{"compound": "ScPS4", "space_group": "I-4", "method": "r2SCAN+rVV10", "V/N [Å3/atom]": 23}
{"compound": "SbP3O9", "space_group": "Cc", "method": "HSE", "computed band gap [eV]": 6.0}
{"compound": "VFeSb", "space_group": "P63/mmc", "method": "OFR2", "ΔHf [eV/atom]": 0.1}
{"compound": "Ba2MgFe2B2P4O18", "space_group": "P1", "method": "r2SCAN+U", "bulk modulus K [GPa]": 96}
{"compound": "Ti3NiO", "space_group": "Cmcm", "system": "(010) surface, no spin", "method": "GGA-PBEsol", "vacuum work function [eV]": 3.8}
{"compound": "Na2BeCl4", "space_group": "Pnma", "method": "r²SCAN", "bulk modulus K [GPa]": 21}
{"compound": "MgNi2O3", "space_group": "I4/mmm", "method": "r²SCAN", "bulk modulus K [GPa]": 199}
{"compound": "BaAl4Se7", "space_group": "Pc", "method": "HSE", "computed band gap [eV]": 3.4}
{"compound": "Y3C2", "space_group": "P-3m1", "method": "r²SCAN", "V/N [Å3/atom]": 21}
{"compound": "Dy3Ni2Ga3", "space_group": "Cmcm", "method": "r²SCAN", "shear elastic modulus [GPa]": 32.4, "Young's modulus [GPa]": 87}
{"compound": "SeO2", "space_group": "P42/mbc", "expt.": "density 4.161 g/cm³ (downeyite, X-ray)", "method": "r2SCAN+rVV10", "ρ_calc [g/cm^3]": 4.24, "ΔE vs. competing phases [meV/atom]": -198, "cohesive energy (E_coh) [eV/atom]": 3.55}
{"compound": "Se", "space_group": "R-3", "expt.": "Se (amorphous): formation enthalpy 5 kJ/mol (relative to trigonal Se)", "method": "r2SCAN+rVV10", "ΔHf [eV/atom]": 0.0}
{"compound": "NiAs-type MnSb", "space_group": "P63/mmc", "method": "r²SCAN", "shear elastic modulus [GPa]": 34, "Young's modulus [GPa]": 84}
{"compound": "Au7ZnAl2", "space_group": "I4/mmm", "system": "(1 1 4)-oriented surface", "method": "r²SCAN", "remark": "perhaps lowered by a distortion", "surface energy [J/m^2]": 0.9}
{"compound": "Cu2B2TeSe3", "space_group": "C2", "method": "HSE", "ΔHf [eV/atom]": -0.2}
{"compound": "LiWO3", "space_group": "R3c", "method": "r²SCAN", "total magnetic moment per atom [μB per atom]": 0.0}
{"compound": "DyMgIn", "space_group": "P-62m", "system": "(30-31)-oriented surface", "method": "r²SCAN", "vacuum work function [eV]": 3.8}
{"compound": "RbPb2F5", "space_group": "I4/mcm", "method": "r2SCAN+rVV10", "total magnetic moment per atom [μB per atom]": 0.0}
{"compound": "Hf3Ni4As4", "space_group": "Pm", "system": "temperature: 300", "method": "Boltzmann equation in r2SCAN", "remark": "without scattering by electrons; metallic, and in good metals electrons carry most of the heat; the lattice part leaves out scattering by electrons, so may be too high", "average lattice thermal conductivity at 300 K from the Boltzmann transport equation with r2SCAN [W m-1 K-1]": 4.55, "smallest eigenvalue of the κL tensor at 300 K (r2SCAN-BTE) [W m-1 K-1]": 3.60, "lattice thermal conductivity anisotropy ratio κ_max/κ_min at 300 K (BTE, r2SCAN)": 1.52}
{"compound": "tetragonal Nb5Ge3", "system": "(1 1 1)-oriented surface", "method": "r²SCAN", "vacuum work function [eV]": 4.2}
{"compound": "ScHf", "space_group": "P-6m2", "method": "r²SCAN", "remark": "the magnetic order is undecided", "largest atom-resolved magnetic moment [Bohr magnetons]": 0.11, "saturation magnetization [T]": 0.05, "absolute DOS spin polarization at EF [%]": 1, "FM stabilisation energy against the most favourable competing order [meV per magnetic atom]": 2}
{"compound": "BaCa2P2", "space_group": "P-3m1", "method": "AFQMC on cohesion (with the RPA's size correction)", "E_coh (AFQMC) [eV/atom]": 3.779, "fraction of the cohesive energy due to electron correlation [%]": 37}
{"compound": "Zn2TiON2", "space_group": "P21", "method": "r²SCAN", "bulk modulus K [GPa]": 155}
{"compound": "Ga2AlAsSe2S", "space_group": "Cm", "method": "r2SCAN+rVV10", "V/N [Å3/atom]": 23}
{"compound": "Cs2PdBi2", "space_group": "Cmcm", "system": "start: r²SCAN", "method": "G₀W₀@r2SCAN", "lowest direct QP gap from one-shot GW starting from r2SCAN [eV]": 1.51, "difference between the direct and fundamental band gaps (G0W0 from r2SCAN) [eV]": 0.25}
{"compound": "CoNi3Si4", "space_group": "Pm", "method": "r²SCAN", "ρ_calc [g/cm^3]": 6.11, "ΔE vs. competing phases [meV/atom]": 8, "cohesive energy (E_coh) [eV/atom]": 5.14, "N(EF) [per eV per atom]": 0.25}
{"compound": "Ni7Ge4", "space_group": "Imm2", "system": "(121) surface, no spin", "method": "r²SCAN", "surface energy [J/m^2]": 1.6}
{"compound": "Cu2AlBSe4", "space_group": "I-4", "method": "HSE", "computed band gap [eV]": 2.6}
{"compound": "β-VTeO4", "space_group": "P21/c", "method": "r²SCAN", "ρ_calc [g/cm^3]": 4.96, "ΔE vs. competing phases [meV/atom]": 8, "cohesive energy (E_coh) [eV/atom]": 4.91}
{"compound": "Bi8Te3", "space_group": "R-3m", "method": "rev-vdW-DF2", "ρ_calc [g/cm^3]": 8.79, "ΔE vs. competing phases [meV/atom]": 9, "N(EF) [per eV per atom]": 0.07}
{"compound": "Ag2O3", "space_group": "Fdd2", "expt.": "formation enthalpy 33.9 kJ/mol (298 K)", "method": "r²SCAN", "ΔHf [eV/atom]": 0.0}
{"compound": "FeNi4", "space_group": "I4/m", "expt.": "FeNi4 (cubic, Fm-3m): saturation magnetisation 1 T (298 K)", "method": "r²SCAN", "largest atom-resolved magnetic moment [Bohr magnetons]": 3.09, "saturation magnetization [T]": 1.26, "absolute DOS spin polarization at EF [%]": 72, "FM stabilisation energy against the most favourable competing order [meV per magnetic atom]": 70}